Computed values

Sc₃O [P6₃22], (112̄0)-oriented surface, 8.4 Å thick film / hybrid DFT (HSE06) (remark: doubtful: it includes the strain energy of another functional's geometry) / surface energy σ: 1.47 J/m^2
RbNaO [P4/nmm], (100) surface, 8.1 Å film / SCAN (remark: doubtful: it includes the strain energy of another functional's geometry) / surface energy σ: 0.44 J/m^2
V₂ZnN [R3̄m], (112̄0)-oriented surface, 8.6 Å thick film / PET-OMat-S (machine-learned potential) / surface energy σ: 2.09 J/m^2
VB [I4₁/amd], (110)-oriented surface, 5.3 Å thick film / DFT-PBEsol / surface energy σ: 3.75 J/m^2
NiSiP₂ [P3m1], (112̄0)-oriented surface, 5.2 Å thick film / PET-OMat-S (machine-learned potential) / surface energy σ: 0.89 J/m^2
PtPd2Cu [Cmcm], (001) surface, 9.6 Å film / hybrid DFT (HSE06) (remark: doubtful: it includes the strain energy of another functional's geometry) / surface energy σ: 1.57 J/m^2
Pd₆NiIn₅ [Immm], (001)-oriented surface, 6.5 Å thick film / DFT-PBEsol / surface energy σ: 0.94 J/m^2
MgAgCu₂ [I4̄m2], (100)-oriented surface, 3.8 Å thick film / hybrid DFT (HSE06) (remark: doubtful: it includes the strain energy of another functional's geometry) / surface energy σ: 1.03 J/m^2